First-principles data

## GaAs, nearest-neighbor Mg_Ga–Si_Ga pair, charge 0, Cs symmetry, local vibrational mode: the 6th highest of 6, mainly a stretch of As-Mg
DFT (r2SCAN) results
isotope shift of the harmonic wavenumber (²⁶Mg in place of ²⁴Mg at the defect's Mg): -9.1 cm-1